Computed values

According to transition-state theory on ωB97M-V//r²SCAN+rVV10, the reaction O-H* + HfCl4 → O-HfCl3* + HCl at a full inhibitor layer of butyl(dimethylamino)dimethylsilane (bound by SiMe2(nBu)(NMe2) + H* → SiC6H15* + C2H7N; 2.5 per nm²) on amorphous HfO<sub>2</sub> surface bearing 6.7 OH groups per nm² (1.19 nm² cell, gas at 10 Pa) (remark: not checked against measurements; from a constrained structure, not a true saddle; one patch of a glass that a learned potential made; other bonds change too; the separated products may be too high; the top may be a constrained point on the way into the layer; with estimated vibrations) has a log10 of the net turnover frequency in s⁻¹ at 150 °C, neglecting competing reactions of -11.6, a log10 of the net turnover frequency in s⁻¹ at 250 °C, neglecting competing reactions of -9.7 and a log10 of the net turnover frequency in s⁻¹ at 350 °C, neglecting competing reactions of -8.4.